crystal, system, functional, remark, result
amorphous In-Zn oxide (In:Zn = 5:1), "In atom (bonded to 6 O; 3.34 Å from the defect) at interstitial H (charge -1; as H on metal; nearest metals Zn at 1.8 Å, In at 2.0 Å, In at 3.3 Å, In at 3.3 Å and In at 3.4 Å)", LAK on r2SCAN geometries, "such values missed their lab check, which had only other elements; a learned potential made the glass; usually not the lowest form at this charge", ¹¹⁵In quadrupole coupling C_Q (eQV_zz/h) -323 MHz
a-In–Ga–Zn–O with cation ratio In:Ga:Zn = 2:1:2, "In atom (bonded to 6 O; to 5 O without the defect; 2.73 Å from the defect) at an O vacancy holding one H (charge +1; as H on metal; the missing O was bonded to 2 In and 1 Zn; nearest metals In at 2.1 Å, Zn at 2.5 Å, Zn at 2.6 Å, In at 2.7 Å and Zn at 3.2 Å)", r²SCAN, "such values missed their lab check, which had only other elements; a learned potential made the glass", ¹¹⁵In quadrupole coupling C_Q (eQV_zz/h) 301 MHz; EFG asymmetry parameter η 0.51